{"formula": "amorphous In-Ga-Zn-O (In:Ga:Zn = 4:2:3)", "case": "In atom (bonded to 6 O; 2.78 Å from the defect) at interstitial H (charge -1; as a hydroxyl; nearest metals In at 2.6 Å, In at 2.8 Å, Zn at 2.8 Å, In at 2.9 Å and Zn at 3.0 Å)", "xc": "DFT (r2SCAN)", "remark": "such values missed their lab check, which had only other elements; a learned potential made the glass; it may ionize in a larger cell; metals trap two of the electrons, and in HSE06 such forms are almost never as stable as charge +1", "C_Q(¹¹⁵In) [MHz]": -179, "asymmetry parameter η of the electric field gradient tensor": 0.04}